Task: estimate the r2SCAN+U+rVV10 result for monoclinic Cu2Ti3O8 in C2/m.
Answer: mass per unit volume 4.71 g/cm3 and decomposition energy ΔEd (compound minus competing phases) 89 meV per atom

Task: estimate the r2SCAN+rVV10 result for orthorhombic RbTaMoSe2S2 in Pmm2.
Answer: mass per unit volume 5.80 g/cm3, decomposition energy ΔEd (compound minus competing phases) -11 meV per atom and E_coh per atom 4.99 eV per atom